Calculated properties

We ran r2SCAN+rVV10 on a surface O atom (bonded to 3 Ru, and to Hf of the adsorbate; 0.1 Å above the adsorbate-free surface's top heavy atom) beside intact adsorbed Hf(OMe)4 on Ru(0001), with a quarter layer of O in hcp hollows (2×2) (coverage 0.99 per nm²) and found that its smallest bond length d(O–Ru) is 2.06 angstrom, its longest O-Ru bond distance is 2.08 angstrom and its distance from surface O to the bonded Hf atom of the adsorbate is 2.20 angstrom.